Calculated properties

| compound | space group | theory | remark | energy of mixing ΔE_mix (reference states: Ba₃V₂O₈ and Sr₃V₂O₈, both in space group R-3m) [meV atom⁻¹] |
|---|---|---|---|---|
| Ba2SrV2O8 | R-3m | GGA-PBEsol | doubtful: the cell and its end members may not have kept one structure | 15.18 |
| BaSr2V2O8 | R3m | GGA-PBEsol | doubtful: the cell and its end members may not have kept one structure | 16.70 |